Calculated properties

a learned potential, on slabs that it relaxed and DFT didn't run on NaGdCoWO6 in P21, No. 4 finished: ⟨γ⟩_Wulff (MLIP-relaxed slabs, not DFT-relaxed) = 1.19 J m-2, relative area of the predominant {hkl} family on the equilibrium crystal shape (ECS), from MLIP-optimized slabs without DFT reoptimization = 29 %, Wulff shape flatness (MLIP-relaxed slabs, no DFT relaxation) = 1.36, elongation of the Wulff polyhedron based on surface slabs relaxed by a machine-learned force field instead of DFT = 1.1, Wulff shape sphericity (MLIP-relaxed slabs, no DFT relaxation) = 0.93
RPBE run on In5Bi3 in I4/mcm (remark: −0.43 eV on another face) finished: difference in adsorption energies ΔΔE_ads(CO − COOH) at the RPBE level = -0.17 eV
r2SCAN run on La2FeGaO6 in P21/c finished: maximum on-site magnetic moment = 3.89 μ_B, saturation magnetization = 0.00 T, E(lowest non-FM order) − E(FM) = -30 meV per magnetic atom
r2SCAN run on La2Cu2In in P4/mbm, (111) surface finished: work function Φ = 3.0 eV
G0W0 from r2SCAN run on Hg3(BO3)2 in R-3c, No. 167 finished: calculated Eg (G0W0) = 4.60 eV
r2SCAN+rVV10 run on TaW7 in Im-3m, No. 229 finished: calculated band gap Eg = 0.0 eV
r2SCAN run on IrB2 in Pmmn finished: bulk modulus K = 290 GPa
r2SCAN run on Nb4O5 in P42/nmc, No. 137 finished: mass per unit volume = 7.02 g/cm^3, energy relative to competing phases = 14 meV per atom, cohesion energy = 6.85 eV/atom
r2SCAN run on TiPt7 in I4/mmm, No. 139 finished: mass per unit volume = 19.32 g/cm^3, energy relative to competing phases = 26 meV per atom, cohesion energy = 6.06 eV/atom, density of states at the Fermi level = 0.86 per eV per atom
HSE06 run on AlSbI6 in C2/m, No. 12 finished: calculated band gap Eg = 2.7 eV
r2SCAN+U run on Mg3InV16O36 in I4 (remark: the magnetic order is undecided) finished: maximum on-site magnetic moment = 0.86 μ_B, saturation magnetization = 0.02 T, E(lowest non-FM order) − E(FM) = -3 meV per magnetic atom
r2SCAN run on HfTi2Mn in F-43m finished: atomic volume = 18 Å³ per atom